Simulation summary

formula & symmetry & theory & energy of formation [eV per atom] \\
\hline
LiAuI4O12 & P-1, no. 2 & r2SCAN+rVV10 & -0.49 \\
PdMgSc2 & P4/mmm, no. 123 & r²SCAN & -0.42 \\
ZnNi2La & Pmmn, no. 59 & r²SCAN & -0.34 \\
Cu2TlAsBr6 & R-3, no. 148 & r2SCAN+rVV10 & -0.45 \\
TaNbNiPt & P4mm & r²SCAN & -0.42 \\
MgBa7 & Fm-3m, no. 225 & r²SCAN & 0.06 \\
PdPt14Cu & Amm2 & r²SCAN & -0.01 \\
Rh9Y4Ge5 & R-3m, no. 166 & r²SCAN & -0.91 \\
Co2SrSb2 & I4/mmm, no. 139 & r²SCAN & -0.35 \\
Nb6AmKCl18 & R3, no. 146 & r2SCAN+rVV10 & -1.80 \\
Cs2N3Br & P4/mbm, no. 127 & r2SCAN+rVV10 & -0.86 \\
NaHg2AcF8 & P2/m & r²SCAN & -2.76 \\
Pd5SrSb3 & Cmcm, no. 63 & r²SCAN & -0.65 \\
Al3Cu4Mg2 & Cmce, no. 64 & r²SCAN & -0.17 \\
Zn2Ag4Mg2Ba3 & P-3m1, no. 164 & r²SCAN & -0.16 \\
Au3ZrMg2 & P4/mmm, no. 123 & r²SCAN & -0.60 \\
Nb3P6TeO24 & R3, no. 146 & r²SCAN & -2.41 \\
PaNiF6 & Fm-3m, no. 225 & r2SCAN+U & -3.42 \\
Pd15Fe4Mn & P4/mmm, no. 123 & r²SCAN & -0.20 \\
NiPtB2O6 & R-3, no. 148 & r2SCAN+U & -1.82 \\
Ti2Ir3In & P4/mmm & r²SCAN & -0.75 \\
Sn3ZnRh4Sr2 & P-4m2, no. 115 & r²SCAN & -0.64 \\
Ca2C3 & Fdd2 & r²SCAN & -0.14 \\
CoBiSe2 & R-3m, no. 166 & r²SCAN & -0.28 \\